Simulation summary

Crystal	Symmetry	Case	Theory	Result
ZnNbSc2	P4/mmm	Mo replacing Nb (Mo_Nb), 1 in 8	r2SCAN	a-axis length 3.125 Å; lattice constant c 7.940 Å; average distance from the impurity site to the 12 nearest atoms 3.079 Å; ΔV_atom/V_atom -0.653 %
RhMn4Ta5	P4/mmm	(110) face, 8.5 Å film	HSE12s	calculated energy band gap 0.00 eV